Computed values

## cubic diamond (C), oxygen at a substitutional site (O_C), most stable geometry for each charge state
DFT-HSE06 results
formation energy change ΔE_form at the VBM for defect charge +1 and a -1.5% hydrostatic change in cell volume: 116 meV
formation energy change ΔE_form at the VBM for defect charge +1 and a +1.5% hydrostatic change in cell volume: -116 meV
change in defect formation energy at -2% biaxial strain in the (001) plane, most favorable orientation, charge state +1, Fermi level at the VBM: 389 meV
change in defect formation energy at +2% biaxial strain in the (001) plane, most favorable orientation, charge state +1, Fermi level at the VBM: -44 meV
change in defect formation energy at -1% strain under uniaxial stress along [110] for charge state +1, most favorable orientation, Fermi level at the VBM: 40 meV
change in defect formation energy at +1% strain under uniaxial stress along [110] for charge state +1, most favorable orientation, Fermi level at the VBM: -86 meV

## zinc-blende GaAs in F-43m, interstitial As, in its lowest form at each charge
DFT-HSE06 results
change in defect formation energy at -1.5% volumetric strain under hydrostatic deformation, charge state 0: 180 meV
change in defect formation energy at -1% strain under uniaxial stress along [110] for charge state 0, most favorable orientation: 4 meV